Simulation summary

Ru4Ir in Cm, +3% uniaxial strain along [010], other dimensions held by GGA-PBEsol => mean distance to the nearest neighbour 2.636 Å, shortest distance from Ir to its first shell of neighbours 2.633 Å, longest distance from Ir to its first shell of neighbours 2.781 Å
Al₃Ga₃NAs₅ in No. 25 by GFN1-xTB (tight binding) (remark: without LO-TO splitting) => highest zone-center phonon 381 cm-1